DFT results

DFT-r2SCAN gives tetragonal HfMn2B2 (space group I4/mmm) an Im ε_inter at ħω = 0.5 eV of 25, an Im ε_inter at ħω = 0.75 eV of 26, an Im ε_inter at ħω = 1 eV of 41, an Im ε_inter at ħω = 1.25 eV of 25, an Im ε_inter at ħω = 1.5 eV of 24 and an Im ε_inter at ħω = 2 eV of 27.
DFT-HSE06 predicts that monoclinic SbO2H5Cl6 (space group C2/c) has a computed electronic band gap of 3.18 eV.
DFT-r2SCAN gives gamma-Na2BeF4 (space group Pnma) a B/G of 1.90, a longitudinal elastic wave velocity (vl) of 5.36 km/s, a speed of sound (transverse waves) of 2.98 km/s, an average sound velocity of 3.32 km/s, a θD of 429 K and a minimum lattice contribution to the thermal conductivity of 1.2 W/mK.
r2SCAN+rVV10 predicts that monoclinic C6H8N4S (space group C2/c) has a ⟨q_Bader⟩(C) of 0.39 e, a ⟨q_Bader⟩(H) of 0.26 e, a ⟨q_Bader⟩(N) of -1.08 e and a ⟨q_Bader⟩(S) of -0.11 e.
r2SCAN+rVV10 predicts that hexagonal CsGdS2 (space group P63/mmc) has a net magnetic moment μ of 0.00 μB/atom.
DFT-r2SCAN gives the 121Sb Mössbauer spectrum of Sc5GaSb3 (space group Pnma) an average isomer shift relative to InSb of 1.48 mm/s.
DFT-r2SCAN gives orthorhombic Mg5Ga (space group Cmmm) an unscreened Drude plasma frequency ħω_p of 7.47 eV, a minimum principal-axis bare plasma energy ħω_p,min of 7.40 eV, a lowest plasmon energy ħω_pl of 11.75 eV, a Q_LSP (−ε′/ε″) at 633 nm of 2.1, a solar absorptance at zero transmittance of 14 % and a fraction of daylight transmitted by a 10-nm-thick film of 19 %.
r2SCAN+rVV10 predicts that La6BiSe3S2 (space group C2/m) has a Re(ε) at 633 nm of 1.8 and an optical dielectric constant (imaginary part, 633 nm) of 3.1.
DFT-r2SCAN gives Mg2Pd8P (space group P4/mmm) a formation energy from the elements of -0.55 eV atom⁻¹.
DFT-r2SCAN gives tetragonal NaAmW2O8 (space group I-4) an electron effective mass m* of 21.00 m₀.
DFT-r2SCAN gives orthorhombic Sc4Al3Sn (space group Pmm2) an electronic density of states N(EF) with SO coupling of 0.82 per eV per atom.
DFT-r2SCAN gives tetragonal HfCoBC (space group P4/nmm) a modulus of rigidity (G) of 137 GPa, a modulus of elasticity in tension of 348 GPa, a Poisson's ratio of 0.27, a D_calc of 10.5 g/cm³, a bulk modulus −V(∂P/∂V) of 252 GPa and a universal elastic anisotropy (AU) of 0.24.
DFT-r2SCAN predicts that tetragonal Cu2TiSn (space group P4/mmm) has an Im ε_inter at ħω = 0.5 eV of 91, an Im ε_inter at ħω = 0.75 eV of 55, an Im ε_inter at ħω = 1 eV of 38, an Im ε_inter at ħω = 1.25 eV of 23, an Im ε_inter at ħω = 1.5 eV of 17 and an Im ε_inter at ħω = 2 eV of 13.
r2SCAN+rVV10 gives monoclinic Sc4SnTe4 (space group C2/m) an Im ε_inter at ħω = 0.5 eV of 6.2, an Im ε_inter at ħω = 0.75 eV of 2.8, an Im ε_inter at ħω = 1 eV of 6.9, an Im ε_inter at ħω = 1.25 eV of 15, an Im ε_inter at ħω = 1.5 eV of 15 and an Im ε_inter at ħω = 2 eV of 11.
DFT-r2SCAN predicts that La2GaAl (space group P4/mmm) has an Im ε_inter at ħω = 0.5 eV of 6.1, an Im ε_inter at ħω = 0.75 eV of 25, an Im ε_inter at ħω = 1 eV of 44, an Im ε_inter at ħω = 1.25 eV of 55, an Im ε_inter at ħω = 1.5 eV of 44 and an Im ε_inter at ħω = 2 eV of 21.
DFT-r2SCAN predicts that monoclinic RuZn13 (space group C2/m) has a Re(ε) at 633 nm of 0.40 and an optical dielectric constant (imaginary part, 633 nm) of 31.